Simulation summary

With MS2, we obtain for a TaNO(100) slab (space group C2/m) (thickness t = 18.6 Å) (remark: doubtful: it includes the strain energy of another functional's geometry) a surface energy per unit area of 1.02 J/m^2.
With GGA-PBEsol, we obtain for an ordered Hf$_{0.5}$Zr$_{0.5}$N(110) slab (space group P4/mmm) (thickness t = 9.1 Å) (remark: doubtful: it includes the strain energy of another functional's geometry) a surface energy per unit area of 1.76 J/m^2.
Calculations on a (001) slab of barium nickel arsenide BaNi$_2$As$_2$ (space group C2/m) (thickness t = 11.7 Å) with GGA-PBEsol yield a surface energy per unit area of 0.76 J/m^2.
Measurements on SiO2 (quartz, P3121) find a mean surface energy of 0.78 J/m² (powder). With r2SCAN+D3(BJ), we obtain for an α-quartz SiO$_2$(0001) slab (space group P3$_2$21) (thickness t = 10.9 Å) (remark: doubtful: it includes the strain energy of another functional's geometry) a surface energy per unit area of 2.69 J/m^2.
Calculations on a (100) slab of calcium iron phosphide CaFe$_2$P$_2$ (space group I4/mmm) (thickness t = 3.8 Å) with MACE-MPA-0 (machine-learned potential) yield a surface energy per unit area of 1.86 J/m^2.
Calculations on an ordered CdSe$_{0.5}$Te$_{0.5}$(11$\bar{2}$0) slab (space group R3m) (thickness t = 4.5 Å) with MACE-MPA-0+D3(BJ) (machine-learned potential) yield a surface energy per unit area of 0.33 J/m^2.
Calculations on the (110) surface of TiNiSi (space group F-43m) (5.9 Å film) with PET-OMat-S (machine-learned potential) yield a surface energy per unit area of 2.26 J/m^2.
With BLYP, we obtain for a (11$\bar{2}$0) slab of Co-Al compound CoAl$_2$ (space group P$\bar{3}$m1) (thickness t = 6.9 Å) a surface energy per unit area of 1.04 J/m^2.
Calculations on a (110) slab of barium telluride Ba$_2$Te$_3$ (space group I4$_1$md) (thickness t = 9.4 Å) with GGA-PBE yield a surface energy per unit area of 0.30 J/m^2.
Calculations on a CuPt-ordered In$_{0.5}$Ga$_{0.5}$Sb(11$\bar{2}$0) slab (space group R3m) (thickness t = 9.1 Å) with PET-MAD-S 1.6 (machine-learned potential) yield a surface energy per unit area of 0.47 J/m^2.
With WC, we obtain for a ZrCuSiP(100) slab (space group P4/nmm) (thickness t = 5.3 Å) a surface energy per unit area of 2.21 J/m^2.
Calculations on the (11-20) surface of MgS2 (space group R-3m) (10.0 Å film) with GGA-PBE yield a surface energy per unit area of 0.57 J/m^2.